DFT results

* WAlN$_{2}$ [#156]: SevenNet-0 (machine-learned potential) shear modulus (VRH average) 41.95 GPa, E$_{Hill}$ 116.8 GPa, C$_{11}$ 220.9 GPa, C$_{12}$ 134.2 GPa, C$_{13}$ 136.9 GPa, C$_{33}$ 438.9 GPa